First-principles data

Calculations on HfZr₃As₄ [P3m1, no. 156] with r2SCAN yield a unscreened plasma energy of free electrons of 2.99 eV, a least unscreened plasma energy over polarisations of 2.28 eV, a lowest plasmon of 18.64 eV, a plasmonic quality −ε1/ε2 at 633 nm of 0.17, a sunlight absorbed by an opaque piece of 46 % and a daylight through a 10 nm film of 34 %. Calculations on La₄Ni₂N [C2/m, no. 12] with r2SCAN yield a unscreened plasma energy of free electrons of 2.51 eV, a least unscreened plasma energy over polarisations of 2.26 eV, a lowest plasmon of 11.28 eV, a sunlight absorbed by an opaque piece of 45 %, a daylight through a 10 nm film of 28 % and a width of hyperbolic range of 0.00 eV. With r2SCAN, we obtain for C15 YIr₂ a unscreened plasma energy of free electrons of 2.64 eV, a lowest plasmon of 12.67 eV, a plasmonic quality −ε1/ε2 at 633 nm of 0.17, a sunlight absorbed by an opaque piece of 34 %, a daylight through a 10 nm film of 13 % and a mean interband ε2 from 800 to 2500 nm of 61. Calculations on YSc₂Pt₉ [P4/mmm, no. 123] with r2SCAN yield a unscreened plasma energy of free electrons of 4.54 eV, a least unscreened plasma energy over polarisations of 4.26 eV, a lowest plasmon of 21.12 eV, a sunlight absorbed by an opaque piece of 43 %, a daylight through a 10 nm film of 11 % and a width of hyperbolic range of 0.00 eV. With r2SCAN+rVV10, we obtain for Ca2In5Bi5 [C2/m] a unscreened plasma energy of free electrons of 3.07 eV, a least unscreened plasma energy over polarisations of 1.89 eV, a lowest plasmon of 11.93 eV, a plasmonic quality −ε1/ε2 at 633 nm of 0.26, a sunlight absorbed by an opaque piece of 33 % and a daylight through a 10 nm film of 17 %. With r2SCAN, we obtain for Ti₅Ru₆Zn [Immm, no. 71] a unscreened plasma energy of free electrons of 4.05 eV, a least unscreened plasma energy over polarisations of 3.64 eV, a lowest plasmon of 10.88 eV, a sunlight absorbed by an opaque piece of 43 %, a daylight through a 10 nm film of 11 % and a width of hyperbolic range of 0.00 eV. Calculations on CaMg₂Pd₂ [I4/mmm, no. 139] with r2SCAN yield a unscreened plasma energy of free electrons of 5.69 eV, a least unscreened plasma energy over polarisations of 5.28 eV, a lowest plasmon of 7.94 eV, a plasmonic quality −ε1/ε2 at 633 nm of 1.3, a sunlight absorbed by an opaque piece of 29 % and a daylight through a 10 nm film of 40 %. With r2SCAN, we obtain for BaSrAuGe₃ [Fmmm, no. 69] a unscreened plasma energy of free electrons of 1.65 eV, a least unscreened plasma energy over polarisations of 1.11 eV, a lowest plasmon of 11.74 eV, a sunlight absorbed by an opaque piece of 56 %, a daylight through a 10 nm film of 28 % and a width of hyperbolic range of 0.00 eV. With r2SCAN, we obtain for CaAu₅Al [I-4m2, no. 119] a unscreened plasma energy of free electrons of 4.96 eV, a least unscreened plasma energy over polarisations of 4.83 eV, a plasmonic quality −ε1/ε2 at 633 nm of 0.52, a sunlight absorbed by an opaque piece of 33 %, a daylight through a 10 nm film of 27 % and a width of hyperbolic range of 0.00 eV. Calculations on Rh₁₂IrPt₃ [P4/mmm, no. 123] with r2SCAN yield a unscreened plasma energy of free electrons of 7.63 eV, a least unscreened plasma energy over polarisations of 6.97 eV, a lowest plasmon of 8.81 eV, a plasmonic quality −ε1/ε2 at 633 nm of 1.1, a sunlight absorbed by an opaque piece of 17 % and a daylight through a 10 nm film of 11 %. With r2SCAN+rVV10, we obtain for ikunolite (Bi4S3) [R-3m] a unscreened plasma energy of free electrons of 1.59 eV, a least unscreened plasma energy over polarisations of 0.85 eV, a lowest plasmon of 16.88 eV, a sunlight absorbed by an opaque piece of 56 %, a daylight through a 10 nm film of 31 % and a width of hyperbolic range of 0.00 eV. Calculations on Ag₂AuGe [F-43m, no. 216] with r2SCAN yield a unscreened plasma energy of free electrons of 5.71 eV, a lowest plasmon of 11.76 eV, a plasmonic quality −ε1/ε2 at 633 nm of 0.30, a sunlight absorbed by an opaque piece of 36 %, a daylight through a 10 nm film of 17 % and a mean interband ε2 from 800 to 2500 nm of 24.